First-principles data

Q: What does ωB97M-V/C-PCM//B3LYP-D4 give for the cleavage by aqueous HF of the Si–N bond of Si(NH₂)₂-NH in cyclic Si(NH₂)₂NH(SiH₂NH)₃, a cluster model for silicon nitride (3 further explicit waters, etchant at 1 mol/L, associative path) (remark: this method missed its lab check)?
A: The G_rel of the product complex (25 °C, reference: infinitely separated reactants) is -66.9 kJ/mol.

Q: What does PBE0-D3(BJ)/SMD//B3LYP-D4 give for H₃O⁺-assisted cleavage of the Si–O bond by HF in water for the SiF₃-OSi(OH)F₂ cluster model of SiO₂ (3 further explicit waters, etchant at 1 mol/L, its parts already together, associative path) (remark: this method missed its lab check)?
A: The G_rel of the product complex (25 °C, reference: infinitely separated reactants) is 35.9 kJ/mol.